{"formula": "Au4MnTe4", "sg": "I-42m", "xc": "PBEsol+SOC", "net magnetic moment μ [μB per atom]": 0.43}
{"formula": "BaTaCoO6", "sg": "P312", "case": "spins parallel", "xc": "HSE", "net magnetic moment μ [μB per atom]": 0.22}
{"formula": "NbMnPd6", "sg": "No. 123", "case": "at 10 GPa", "xc": "PBEsol+SOC", "net magnetic moment μ [μB per atom]": 0.57}
{"formula": "MnNiSi", "sg": "No. 194", "xc": "GGA-PBEsol", "net magnetic moment μ [μB per atom]": 0.78, "measured": "MnNiSi (orthorhombic Co2P type, Pnma): saturation moment per atom 0.837 μB (powder, Faraday method)"}
{"formula": "Fe4Pt3Pd", "sg": "No. 47", "xc": "DFT-LDA", "net magnetic moment μ [μB per atom]": 1.61}
{"formula": "Mg2In3MnS8", "sg": "No. 166", "case": "at 1.5 GPa", "xc": "PBEsol+SOC", "net magnetic moment μ [μB per atom]": 0.29}
{"formula": "CsRbIrCl4Br2", "sg": "I-4m2", "case": "+1.2% biaxial strain in the (001) plane", "xc": "GAM", "net magnetic moment μ [μB per atom]": 0.11}
{"formula": "NpP2", "sg": "No. 129", "xc": "LDA+SOC", "net magnetic moment μ [μB per atom]": 0.55}
{"formula": "Ti7Te", "sg": "No. 225", "case": "on the lattice of Zr7Te", "xc": "DFT-LDA", "net magnetic moment μ [μB per atom]": 0.00}
{"formula": "Sc2MnNi3", "sg": "No. 65", "xc": "WC", "net magnetic moment μ [μB per atom]": 0.66}
{"formula": "IrMn", "sg": "No. 123", "case": "+1.5% biaxial strain in the (001) plane", "xc": "r²SCAN", "net magnetic moment μ [μB per atom]": 0.00}
{"formula": "Co2PdCu2", "sg": "C2/m", "case": "spins up-up-down", "xc": "GGA-PBEsol", "net magnetic moment μ [μB per atom]": 0.25}